DFT results

Within r2SCAN, Ir<sub>2</sub>Na<sub>2</sub>PtS<sub>6</sub> (C2/m, #12) is found to have a 5d-projected electron count per Pt site in the occupied bands of 8.3, a normalized first moment of the occupied Pt 5d projected density of states about the VBM of -4.12 eV, a 5d-projected electron count per Ir site in the occupied bands of 7.6, a normalized first moment of the occupied Ir 5d projected density of states about the VBM of -2.56 eV, a 3p-projected electron count per S site in the occupied bands of 4.6 and a normalized first moment of the occupied S 3p projected density of states about the VBM of -3.72 eV.
Ba<sub>2</sub>Pd<sub>3</sub>Sn (R-3m, #166) was studied in r2SCAN, where its 5p-projected electron count per Ba site in the occupied bands equals 6.0, its Ba 5p-band center vs. E<sub>F</sub> (occupied states) equals -14.03 eV, its 4d-projected electron count per Pd site in the occupied bands equals 9.5, its Pd 4d-band center vs. E<sub>F</sub> (occupied states) equals -2.92 eV, its 5s-projected electron count per Sn site in the occupied bands equals 1.5 and its Sn 5s-band center vs. E<sub>F</sub> (occupied states) equals -7.75 eV.